DFT results

r2SCAN+rVV10 gives PtIn2Te5 (P63mc) a cell volume per atom of 28.5 Å^3/atom.
r2SCAN+U predicts that SrAcFe3O7 (P21) has a cell volume per atom of 15.2 Å^3/atom.
r2SCAN+rVV10 gives HgGe2Bi2 (P-3m1) a cell volume per atom of 28.5 Å^3/atom.
r2SCAN+U gives BaLaMnF7 (P21) a cell volume per atom of 14.7 Å^3/atom.
r2SCAN+rVV10 gives HfInBiSe (P2) a cell volume per atom of 29.2 Å^3/atom.
r2SCAN+rVV10 predicts that AlNb2Ir2Te7 (Pmn21) (no spin) has a cell volume per atom of 26.1 Å^3/atom.
r2SCAN+U gives RbU2O6 (P4mm) a cell volume per atom of 17.1 Å^3/atom.
r2SCAN+rVV10 gives CrZn3P4 (P-1) a cell volume per atom of 16.8 Å^3/atom.
r2SCAN+rVV10 predicts that AgCuSF6 (P1) has a cell volume per atom of 13.3 Å^3/atom.
r²SCAN predicts that CsFe2P4 (Fddd) has a cell volume per atom of 19.1 Å^3/atom.
r2SCAN+rVV10 predicts that AlCrO4F (Pnma) has a cell volume per atom of 11.9 Å^3/atom.
r2SCAN+rVV10 gives ZrAsF (P213) a cell volume per atom of 17.8 Å^3/atom.
r²SCAN predicts that MgCdZnO3 (Cmc21) has a cell volume per atom of 12.4 Å^3/atom.
r²SCAN predicts that InOsO4 (Pnc2) has a cell volume per atom of 11.7 Å^3/atom.
r²SCAN predicts that Hf2V5Ni3 (Pmma) has a cell volume per atom of 14.1 Å^3/atom.
r2SCAN+rVV10 gives MnAuNbS4 (P3m1) a cell volume per atom of 18.4 Å^3/atom.